crystal, space group, system, functional, formation energy [eV]
Zn5SeS4, R3m, "neutral Zn vacancy, Zn-rich", r2SCAN+rVV10, 3.33